Relaxed structures from a DFT study of the reaction SiH3Cl* → SiH2Cl* + H* on Ru/Si-terminated CsCl-type RuSi(110) precovered with 13.4 O per nm²

They can include metastable forms and reference structures, such as a clean host or a free molecule. Learned potentials proposed many of the starting structures, and made any amorphous part.

A slab (O13Ru32Si32), relaxed in rev-vdW-DF2 with the first 32 atoms held:
77
Lattice="10.1525 0 0 -3.3842 9.5719 0 0 0 25" pbc="T T F"
Ru 0.846 1.196 6
Si 3.384 1.196 6
Ru 5.922 1.196 6
Si 8.46 1.196 6
Si 0 3.59 6
Ru 2.538 3.59 6
Si 5.076 3.59 6
Ru 7.614 3.59 6
Ru -0.846 5.982 6
Si 1.692 5.982 6
Ru 4.23 5.982 6
Si 6.768 5.982 6
Si -1.692 8.375 6
Ru 0.846 8.375 6
Si 3.384 8.375 6
Ru 5.922 8.375 6
Si 0 0 8.072
Ru 2.538 0 8.072
Si 5.076 0 8.072
Ru 7.614 0 8.072
Ru -0.846 2.393 8.072
Si 1.692 2.393 8.072
Ru 4.23 2.393 8.072
Si 6.768 2.393 8.072
Si -1.692 4.786 8.072
Ru 0.846 4.786 8.072
Si 3.384 4.786 8.072
Ru 5.922 4.786 8.072
Ru -2.538 7.179 8.072
Si 0 7.179 8.072
Ru 2.538 7.179 8.072
Si 5.076 7.179 8.072
Ru 0.84 1.18 10.02
Ru 2.538 3.558 9.998
Ru 4.22 5.951 9.997
Ru 5.908 8.35 9.999
Si 3.388 1.238 10.104
Ru 5.866 1.195 10.109
Si 8.554 1.275 10.149
Si 5.085 3.63 10.1
Ru 7.578 3.576 10.077
Ru -0.878 5.951 10.071
Si 1.745 6.02 10.11
Si 6.769 6.04 10.149
Ru 0.817 8.328 10.1
Si -1.692 8.421 10.148
Si 3.411 8.435 10.079
Si 0.057 3.644 10.175
Ru 1.091 4.908 12.049
Ru 2.613 0.206 12.096
Ru 7.818 0.154 12.052
Ru -0.739 2.558 12.088
Ru 4.248 2.601 12.105
Ru -2.495 7.186 12.113
Ru 2.719 7.201 12.072
Ru 5.971 4.974 12.156
Si 5.632 0.761 12.683
Si 7.24 3.116 12.73
Si -1.053 5.435 12.713
Si 0.577 7.889 12.688
O 4.443 7.844 12.841
O -2.475 9.028 13.022
O 2.642 1.915 13.189
O 4.323 4.298 13.18
Si 1.318 2.89 13.443
Si 9.736 0.284 13.629
O 8.387 4.14 13.597
O 6.411 6.358 13.64
O -0.284 6.735 13.614
O 1.414 9.145 13.582
O 6.383 1.981 13.674
Si 3.147 5.382 13.702
O 0.274 1.745 14.216
Si 5.183 7.309 14.208
O 1.975 4.25 14.285
O 5.812 8.718 14.811
O 4.034 6.291 14.854
